First-principles data

1. Mo2ZrN3 [P6322, #182], (10-10) surface plane, 13.0 Å film: DFT (LDA) work function 3.51 eV
2. Pd2ThH2 [P6/mmm, #191], (11-20) surface plane, 9.2 Å film: DFT (r2SCAN) work function 3.84 eV
3. WTa2N3, thin film exposing the (10-10) face, about 9 Å thick (on the ordered crystal's own axes): DFT-PBE work function 4.59 eV
4. PdCo2Mn [P4mm, #99], (110) surface plane, 7.8 Å film: revPBE work function 4.35 eV